Within r2SCAN meta-GGA, CuCsO2 (space group No. 63) is found to have a theoretical density of 4.33 g/cm3, an E_compound − E_competing phases of -80 meV per atom and a cohesion energy of 3.71 eV atom⁻¹.
MnK2O3 (space group No. 2) was studied in r²SCAN+U, where its E_form equals -1.8 eV atom⁻¹.
MoZrI2Cl5 (space group No. 13) was studied in r²SCAN+U, where its computed smallest direct band-gap energy E_g,dir equals 2.30 eV.
BaRbBr3 (space group No. 62) was studied in r2SCAN meta-GGA, where its computed band gap equals 5.1 eV.
Mn4BeS5 (space group No. 156) was studied in r2SCAN meta-GGA, where its E_form equals -1.1 eV atom⁻¹.
NiCo5Hf2B2 (space group No. 127) was studied in r2SCAN meta-GGA, where its E_form equals -0.4 eV atom⁻¹.
Within r2SCAN meta-GGA, MgSO4 (magnesium sulfate) (space group No. 62) is found to have a theoretical density of 2.93 g/cm3, an E_compound − E_competing phases of 5 meV per atom and a cohesion energy of 4.79 eV atom⁻¹. Experimentally, MgSO4 (Cmcm) has a density of 2.93 g/cm³. Experimentally, MgSO4 (phase not stated) has a cohesive energy of 2708.1 kJ/mol (298.15 K, atomisation enthalpy at 298 K).
Within vdW-DF-cx, NbSe2F2 (space group No. 12) is found to have a theoretical density of 4.80 g/cm3 and an E_compound − E_competing phases of 126 meV per atom.
Within HSE06+D3, Bi2HgO2Se2 (space group C2/m) is found to have an average volume per atom of 20 A^3/atom.
Within r2SCAN meta-GGA, TiAlCsO4 (space group No. 216) is found to have an average volume per atom of 20 A^3/atom.
Within r2SCAN meta-GGA, GaAuFe6 (space group No. 166) is found to have an average volume per atom of 13 A^3/atom.
URh2O6 (space group No. 136) was studied in r2SCAN meta-GGA, where its theoretical density equals 8.43 g/cm3, its E_compound − E_competing phases equals -44 meV per atom and its cohesion energy equals 5.70 eV atom⁻¹.